At the r2SCAN+rVV10 level, glassy Si₅₈N₄₂ (2.467 g/cm3) (remark: a learned potential made the glass; this method failed its lab check; its conductivities tend to be low) shows an Allen-Feldman thermal conductivity at 300 K of 0.936 W/(m K) and a Dth at 300 K of 0.530 mm²/s.